First-principles data

| formula | space group | functional | result | lab value |
|---|---|---|---|---|
| Al<sub>4</sub>Au<sub>2</sub>Os<sub>2</sub>Co | #107 | DFT (r2SCAN) | density 12.41 g/cm³; energy above competing phases 21 meV/atom; cohesive energy 5.10 eV/atom; states at Fermi level 0.42 per eV per atom | - |
| AlMgBO<sub>4</sub> | #11 | DFT (r2SCAN) | density 3.48 g/cm³; energy above competing phases 25 meV/atom; cohesive energy 6.27 eV/atom | AlMgBO4 (sinhalite, Pnma): density 3.48 g/cm³ (single crystal, natural gem, some iron) |
| Sn<sub>2</sub>Ru<sub>8</sub>Fe<sub>2</sub>Ti<sub>5</sub>Si<sub>3</sub> | #12 | r²SCAN+rVV10 | density 9.04 g/cm³; energy above competing phases 50 meV/atom; cohesive energy 6.19 eV/atom | - |
| Co<sub>2</sub>FeTa | #123 | DFT (r2SCAN) | density 11.33 g/cm³; cohesive energy 5.68 eV/atom; states at Fermi level 0.429 per eV per atom | - |
| melanothallite (Cu<sub>2</sub>OCl<sub>2</sub>) | - | DFT (r2SCAN) | density 4.03 g/cm³; energy above competing phases 5 meV/atom; cohesive energy 3.40 eV/atom | density 4080 kg/m³ |
| Na<sub>2</sub>Sr<sub>4</sub>O<sub>10</sub> | #2 | DFT (r2SCAN) | density 4.10 g/cm³; energy above competing phases 17 meV/atom; cohesive energy 4.21 eV/atom | - |
| titanium orthosilicate (TiSiO<sub>4</sub>) | #62 | DFT (r2SCAN) | density 1.71 g/cm³; cohesive energy 6.53 eV/atom | - |
| Lu2HfS5 | C2/m | r²SCAN+D4 | density 5.95 g/cm³; energy above competing phases 31 meV/atom | - |
| MoCr<sub>2</sub>O<sub>6</sub> | #150 | r²SCAN+U | density 5.34 g/cm³; energy above competing phases 48 meV/atom | - |
| Ti4WSi5As5 | P4/n | DFT (r2SCAN) | density 6.35 g/cm³; energy above competing phases 58 meV/atom; cohesive energy 4.88 eV/atom; states at Fermi level 0.28 per eV per atom | - |
| GdNaGe<sub>28</sub>Te<sub>6</sub>Se<sub>24</sub> | #1 | DFT (r2SCAN) | density 5.39 g/cm³; energy above competing phases 80 meV/atom; cohesive energy 3.37 eV/atom | - |
| K24Hg4BiAsTe10 | R3m | r²SCAN+rVV10 | density 3.34 g/cm³; energy above competing phases 16 meV/atom; cohesive energy 2.38 eV/atom | - |
| CsNi2Cu2As2 | R-3m | DFT (r2SCAN) | density 6.71 g/cm³; energy above competing phases 107 meV/atom; cohesive energy 3.58 eV/atom; states at Fermi level 0.45 per eV per atom | - |
| Ge<sub>2</sub>Te<sub>3</sub> | #162 | r²SCAN+rVV10 | density 5.92 g/cm³; energy above competing phases 19 meV/atom; cohesive energy 3.14 eV/atom; states at Fermi level 0.39 per eV per atom | - |
| Zr<sub>6</sub>NaC<sub>2</sub> | #164 | DFT (r2SCAN) | density 5.37 g/cm³; energy above competing phases 66 meV/atom; cohesive energy 6.03 eV/atom; states at Fermi level 0.47 per eV per atom | - |
| Zn<sub>3</sub>Cu<sub>2</sub>Ni<sub>2</sub> | #139 | DFT (r2SCAN) | density 8.85 g/cm³; energy above competing phases 10 meV/atom; cohesive energy 3.25 eV/atom; states at Fermi level 0.31 per eV per atom | - |